First-principles data

N3≡Ga• + NH2 near the polar-face SiO2/GaN interface, 0.6 Å into the GaN from interface 1, the Ga face, (0001), of GaN against SiO2 by r2SCAN (remark: one site in one model; one charge is only metastable; a lower structure may be missing; the passivant also bonds to other atoms; its depth differs with its charge; the same calculation in HSE06 missed its lab check) -> energy of the +1/0 transition level relative to the valence-band edge of GaN -0.24 eV
N dangling bond backed by two Si, with the N replaced by O, near the interface of Si3N4 on polar GaN, 2.5 Å into the amorphous Si3N4 from interface 2, the N face, (000-1), of GaN against Si3N4 by TASK (remark: one site in one model; one charge is only metastable; the glass itself may hold the carrier; the same calculation in HSE06 missed its lab check) -> energy of the +2/+1 transition level relative to the valence-band edge of GaN -0.31 eV
an N vacancy with added H near the interface of HfO2 on GaN(0001), 1.5 Å into the GaN from interface 1, the Ga face, (0001), of GaN against HfO2 by HSE06 (remark: one site in one model; one charge is only metastable; the passivant doesn't stay bonded at the defect; includes a wider rearrangement of the stack; its depth differs with its charge; this method missed its lab check) -> energy of the +2/+1 transition level relative to the valence-band edge of GaN 3.56 eV
Ga vacancy near the pseudomorphic Al0.25Ga0.75N/GaN(0001) interface, 4.2 Å into the Al0.25Ga0.75N from interface 1, the Ga face, (0001), of GaN against Al0.25Ga0.75N by HISS (remark: one site in one model; the same calculation in HSE06 missed its lab check) -> energy of the 0/-1 transition level relative to the valence-band edge of GaN 1.69 eV, energy of the -1/-2 transition level relative to the valence-band edge of GaN 2.20 eV, energy of the -2/-3 transition level relative to the valence-band edge of GaN 2.67 eV
interstitial O atom near the interface of Al2SiO5 with GaN(0001), 5.4 Å into the GaN from interface 2, the N face, (000-1), of GaN against Al2SiO5, bonded to 4 Ga at charge +2, bonded to 3 Ga at charge -2 by HISS (remark: one site in one model; one charge is only metastable; the same calculation in HSE06 missed its lab check) -> energy of the 0/-1 transition level relative to the valence-band edge of GaN 4.15 eV